First-principles data

4H-silicon carbide, Ge-vacancy pair (GeSi–VC); HSE06; transition level above valence band (+2/+1) 1.64 eV; transition level below conduction band (+2/+1) 1.50 eV; transition level above valence band (+1/0) 1.71 eV; transition level below conduction band (+1/0) 1.43 eV; transition level above valence band (0/-1) 2.67 eV; transition level below conduction band (0/-1) 0.47 eV
rutile SnO2 (P42/mnm), Ga on Sn's site next to Ga on Sn's site; HSE06 (remark: the host may rearrange around Ga_Sn–Ga_Sn(+1); shallow levels aren't counted); highest stable charge 1 e
AgZn3InS5 (P1), Zn vacancy (VZn), crystallographic site 1a located at 0.5, 0.34, 0.01; r²SCAN with HSE06 band edges (remark: further charges may be stable); emission width at 300 K (electron capture at charge -1) 0.30 eV
bixbyite indium oxide (Ia-3), Si-vacancy pair (SiIn–VIn); HSE06 (remark: the host may rearrange around Si_In–v_In(+2); the host may rearrange around v_In(+1)); binding energy (positive if they attract) (Si_In(+1) + v_In(+1) → Si_In–v_In(+2)) 1.07 eV
m-hafnium oxide, (10-1) surface, terminated by O over Hf; r²SCAN; filled surface states above valence top 0.14 eV; tensile surface stress averaged over directions 1.8 N/m
BaCu2O3 (Cmmm), (001) surface, terminated by a half layer of Ba over Cu2O3; r²SCAN; theoretical gap at face 0.86 eV
CaAuZnSi2 (I-4m2), (001) surface, terminated by a half layer of AuZn over Si; r²SCAN; outer atoms move out from slab middle (Au) -0.58 Å; outer atoms move out from slab middle (Zn) -0.60 Å
cubic perovskite potassium manganese fluoride (Pm-3m), (210) surface, terminated by MnF2 over KF, from the bulk band edges; HSE06; electron affinity 0.64 eV
Ni2GeSi (P21/m), neutral Ni vacancy (VNi), 2e site (0.0, 0.25, 0.3), under Ni-rich conditions; r²SCAN; defect formation energy 1.66 eV
CFTS (P-42m), (111) surface, terminated by 3 S over S and, on the other side, terminated by Cu2FeSn over S; r²SCAN; mean surface energy 0.43 J/m²; mean tensile surface stress averaged over directions 0.4 N/m
Sr2SnSbAs (P21/m), (10-1) surface, terminated by As over Sr; r²SCAN+rVV10; theoretical gap at face 0.52 eV
Lu3Al5O12 (Ia-3d), interstitial Lu; r²SCAN with HSE06 band edges (remark: further charges may be stable); transition level above valence band (+3/+2) 4.85 eV; transition level below conduction band (+3/+2) 1.79 eV; transition level above valence band (+2/+1) 6.01 eV; transition level below conduction band (+2/+1) 0.63 eV